Computed values

Within r²SCAN+D3(BJ)-ATM, a neutral Se monovacancy (VSe) (site 2 of 2) in Hf2S2SeTe [P1, triclinic] (24-atom simulation cell) is found to have a DOS within ~0.4 eV of EF of 0.328 states/eV per atom.

Within hybrid DFT (HSE06), Fe2Co5Ni5 [C2/m, monoclinic] is found to have a theoretical E_gap of 0.00 eV.

C substituting for Ga (CGa) in hexagonal YGaO3 [P6_3cm, hexagonal] (1 of 6 replaced) was studied in SCAN+rVV10 (remark: doubtful), where its total magnetization of the cell equals 0.465 μ_B and its maximum local spin moment equals 0.073 μ_B.

Within r²SCAN+D4, As2SSe2 [C2/m, monoclinic] is found to have a median ħω of optical transitions of 2.454 eV.

In3Al2As4Sb(010) surface [Imm2, orthorhombic] (thickness t = 6.4 Å) was studied in HSEsol+SOC, where its CBM depth below vacuum equals 4.66 eV.

A neutral Cu antisite on the Mn site (CuMn) in MnCu2Ga [P4/mmm, tetragonal] (32-atom supercell, referenced to the pure elements) was studied in MACE-MPA-0 (machine-learned potential), where its formation energy E_f equals -0.03 eV.

Within DFT (r2SCAN), Ge substituting for Ta (GeTa) in cubic perovskite KTaO3 (1 of 7 replaced) is found to have a length of lattice vector a of 3.970 Å, a mean dopant-site bond length (CN = 6) of 1.930 Å and a change in average atomic volume of -1.956 %.

CoGaGe [P4/nmm, tetragonal] was studied in DFT (r2SCAN), where its average volume per atom equals 14.2 Å³/atom.

Within DFT (LDA), Au substituting for Pd (AuPd) in PdSn5 [Fmmm, orthorhombic] (1 of 4 replaced) (remark: doubtful: it includes the strain energy of another functional's geometry) is found to have a ΔE_sub of 0.77 eV.

Within DFT (r2SCAN), PbCd4Te5 [Imm2, orthorhombic] is found to have an average volume per atom of 37.5 Å³/atom.

Pb substituting for Sn (PbSn) (next to 3 Au and 1 Sb) in Au2Sn2Sb [Cmc2_1, orthorhombic] (1 of 12 replaced) was studied in DFT (r2SCAN), where its ΔE_sub equals 0.00 eV.

CdAlSbSe(11-20) surface [R3m, rhombohedral] (thickness t = 6.5 Å) was studied in HSE12s, where its theoretical E_gap equals 1.48 eV.